Ni6GeP2 in P-62m, (10-11) surface, no spin by r²SCAN (remark: perhaps lowered by a distortion) → surface energy σ 1.42 J/m^2
CrVO4-type indium vanadate (011) surface by r²SCAN → surface energy σ 0.72 J/m^2
PdAl16Ti7O40 (010) surface in Pmm2 by r²SCAN → surface energy σ 1.27 J/m^2
GeSbI (10-14) surface in R-3m by r2SCAN+D4 (remark: perhaps lowered by a distortion) → surface energy σ 0.27 J/m^2
NiRuP6 (001) surface in C2/m, NSP calculation by r²SCAN → surface energy σ 1.17 J/m^2
hafnia (210) surface in Pbca by r²SCAN → surface energy σ 1.27 J/m^2
Be3ReO3N2H (001) surface in Pm by r2SCAN+rVV10 → surface energy σ 0.73 J/m^2
KC2PO4N4H6 in Fdd2, (011) surface by r²SCAN → surface energy σ 0.32 J/m^2